Computed values

- the gas-phase reaction SiPh(OMe)3 + NH3 → SiPh(NH2)(OMe)2 + MeOH: transition-state theory on r²SCAN-D4//PBE0-D3(BJ) (remark: not checked against measurements; the barrier from the reactants' complex may be much higher) log10 of the reaction frequency per molecule (s⁻¹) in 100 Pa of co-reactant at 200 °C -11.1, log10 of the reaction frequency per molecule (s⁻¹) in 100 Pa of co-reactant at 300 °C -8.9, log10 of the reaction frequency per molecule (s⁻¹) in 100 Pa of co-reactant at 400 °C -7.3
- gas-phase reaction Pd(hfac)2 + H2 → PdH(hfac) + Hhfac, hfac: hexafluoroacetylacetonato: transition-state theory on r²SCAN-D4//ωB97M-V (remark: not checked against measurements; the saddle lies below the separated products; oxidative addition wasn't searched) log10 of the reaction frequency per molecule (s⁻¹) in 100 Pa of co-reactant at 200 °C -6.3, log10 of the reaction frequency per molecule (s⁻¹) in 100 Pa of co-reactant at 300 °C -3.1, log10 of the reaction frequency per molecule (s⁻¹) in 100 Pa of co-reactant at 400 °C -1.9
- gas-phase reaction WO2Br2 + SiH4 → WO2HBr + SiH3Br: transition-state theory on CCSD(T)//PBE0-D3(BJ) (remark: not checked against measurements) log10 of the reaction frequency per molecule (s⁻¹) in 100 Pa of co-reactant at 200 °C -9.5, log10 of the reaction frequency per molecule (s⁻¹) in 100 Pa of co-reactant at 300 °C -7.3, log10 of the reaction frequency per molecule (s⁻¹) in 100 Pa of co-reactant at 400 °C -5.8
- gas-phase reaction InMe2(dmp) + H2O → InMe(OH)(dmp) + CH4, dmp: 3-dimethylaminopropyl: transition-state theory on r²SCAN-D4//PBE0-D3(BJ) (remark: not checked against measurements; the barrier from the reactants' complex may be much higher) log10 of the reaction frequency per molecule (s⁻¹) in 100 Pa of co-reactant at 200 °C -2.8, log10 of the reaction frequency per molecule (s⁻¹) in 100 Pa of co-reactant at 300 °C -1.9, log10 of the reaction frequency per molecule (s⁻¹) in 100 Pa of co-reactant at 400 °C -1.3
- gas-phase reaction SiMe3(NEt2) + NH3 → SiMe2(NH2)(NEt2) + CH4: transition-state theory on PBE0-D3(BJ) (remark: not checked against measurements; the barrier from the reactants' complex may be much higher) log10 of the reaction frequency per molecule (s⁻¹) in 100 Pa of co-reactant at 200 °C -21.0, log10 of the reaction frequency per molecule (s⁻¹) in 100 Pa of co-reactant at 300 °C -17.0, log10 of the reaction frequency per molecule (s⁻¹) in 100 Pa of co-reactant at 400 °C -14.2
- gas-phase reaction As(OEt)3 + H2O → As(OH)(OEt)2 + EtOH: transition-state theory on CCSD(T)//ωB97M-V (remark: not checked against measurements; the barrier from the reactants' complex may be much higher) log10 of the reaction frequency per molecule (s⁻¹) in 100 Pa of co-reactant at 200 °C -10.4, log10 of the reaction frequency per molecule (s⁻¹) in 100 Pa of co-reactant at 300 °C -8.2, log10 of the reaction frequency per molecule (s⁻¹) in 100 Pa of co-reactant at 400 °C -6.7
- the gas-phase reaction Si(nPr)Cl3 + HF → Si(nPr)FCl2 + HCl: transition-state theory on ωB97M-V//PBE0-D3(BJ) (remark: not checked against measurements; the barrier from the reactants' complex may be much higher) log10 of the reaction frequency per molecule (s⁻¹) in 100 Pa of co-reactant at 200 °C -10.1, log10 of the reaction frequency per molecule (s⁻¹) in 100 Pa of co-reactant at 300 °C -7.9, log10 of the reaction frequency per molecule (s⁻¹) in 100 Pa of co-reactant at 400 °C -6.3
- gas-phase reaction AlMe3 + H2S → AlMe2(SH) + CH4: transition-state theory on CCSD(T)//PBE0-D3(BJ) (remark: not checked against measurements; the barrier from the reactants' complex may be much higher) log10 of the reaction frequency per molecule (s⁻¹) in 100 Pa of co-reactant at 200 °C -0.4, log10 of the reaction frequency per molecule (s⁻¹) in 100 Pa of co-reactant at 300 °C 0.2, log10 of the reaction frequency per molecule (s⁻¹) in 100 Pa of co-reactant at 400 °C 0.6
- gas-phase reaction TaCl5 + H2O → TaCl4(OH) + HCl: transition-state theory on CCSD(T)//PBE0-D3(BJ) (remark: not checked against measurements; the barrier from the reactants' complex may be much higher) log10 of the reaction frequency per molecule (s⁻¹) in 100 Pa of co-reactant at 200 °C 1.9, log10 of the reaction frequency per molecule (s⁻¹) in 100 Pa of co-reactant at 300 °C 2.1, log10 of the reaction frequency per molecule (s⁻¹) in 100 Pa of co-reactant at 400 °C 2.3
- gas-phase reaction Fe(dmap)3 + H2O → Fe(OH)(dmap)2 + Hdmap, dmap: 1-dimethylamino-2-propoxo: transition-state theory on ωB97M-V//PBE0-D3(BJ) (remark: not checked against measurements; the saddle lies below the separated products; the reactants first form a complex; the barrier from the reactants' complex may be much higher) log10 of the reaction frequency per molecule (s⁻¹) in 100 Pa of co-reactant at 200 °C 1.3, log10 of the reaction frequency per molecule (s⁻¹) in 100 Pa of co-reactant at 300 °C 1.3, log10 of the reaction frequency per molecule (s⁻¹) in 100 Pa of co-reactant at 400 °C 1.4
- gas-phase reaction ZrEt4 + H2S → ZrEt3(SH) + C2H6: transition-state theory on r²SCAN-D4//PBE0-D3(BJ) (remark: not checked against measurements; the barrier from the reactants' complex may be much higher) log10 of the reaction frequency per molecule (s⁻¹) in 100 Pa of co-reactant at 200 °C 1.4, log10 of the reaction frequency per molecule (s⁻¹) in 100 Pa of co-reactant at 300 °C 1.4, log10 of the reaction frequency per molecule (s⁻¹) in 100 Pa of co-reactant at 400 °C 1.4
- the gas-phase reaction Ta(NtBu)(NEt2)3 + HF → Ta(NtBu)F(NEt2)2 + HNEt2: transition-state theory on PBE0-D3(BJ) (remark: not checked against measurements; the reactants first form a complex; the barrier from the reactants' complex may be much higher) log10 of the reaction frequency per molecule (s⁻¹) in 100 Pa of co-reactant at 200 °C 5.5, log10 of the reaction frequency per molecule (s⁻¹) in 100 Pa of co-reactant at 300 °C 4.9, log10 of the reaction frequency per molecule (s⁻¹) in 100 Pa of co-reactant at 400 °C 4.5
- gas-phase reaction Co(iPr-amd)3 + H2O → Co(OH)(iPr-amd)2 + HiPr-amd, iPr-amd: N,N'-diisopropylacetamidinato: transition-state theory on ωB97M-V//PBE0-D3(BJ) (remark: not checked against measurements; spin-contaminated; the products need a change of spin; the barrier from the reactants' complex may be much higher) log10 of the reaction frequency per molecule (s⁻¹) in 100 Pa of co-reactant at 200 °C -7.3, log10 of the reaction frequency per molecule (s⁻¹) in 100 Pa of co-reactant at 300 °C -5.6, log10 of the reaction frequency per molecule (s⁻¹) in 100 Pa of co-reactant at 400 °C -4.5
- the gas-phase reaction MgEt2 + H2O → MgEt(OH) + C2H6: transition-state theory on CCSD(T)//PBE0-D3(BJ) (remark: not checked against measurements; the reactants first form a complex; the barrier from the reactants' complex may be much higher) log10 of the reaction frequency per molecule (s⁻¹) in 100 Pa of co-reactant at 200 °C 6.5, log10 of the reaction frequency per molecule (s⁻¹) in 100 Pa of co-reactant at 300 °C 5.8, log10 of the reaction frequency per molecule (s⁻¹) in 100 Pa of co-reactant at 400 °C 5.4
- gas-phase reaction SiMe3(NEt2) + HF → SiMe2F(NEt2) + CH4: transition-state theory on ωB97M(2)//PBE0-D3(BJ) (remark: not checked against measurements; the barrier from the reactants' complex may be much higher) log10 of the reaction frequency per molecule (s⁻¹) in 100 Pa of co-reactant at 200 °C -13.3, log10 of the reaction frequency per molecule (s⁻¹) in 100 Pa of co-reactant at 300 °C -10.6, log10 of the reaction frequency per molecule (s⁻¹) in 100 Pa of co-reactant at 400 °C -8.7
- gas-phase reaction W(NtBu)2(NMe2)2 + NH3 → W(NtBu)2(NH2)(NMe2) + HNMe2: transition-state theory on ωB97M(2)//PBE0-D3(BJ) (remark: not checked against measurements; the barrier from the reactants' complex may be much higher) log10 of the reaction frequency per molecule (s⁻¹) in 100 Pa of co-reactant at 200 °C -4.1, log10 of the reaction frequency per molecule (s⁻¹) in 100 Pa of co-reactant at 300 °C -3.1, log10 of the reaction frequency per molecule (s⁻¹) in 100 Pa of co-reactant at 400 °C -2.4